Within vdW-DF3-opt2, GdAl2 (Fd-3m) is found to have a formation energy from the elements of -0.55 eV/atom.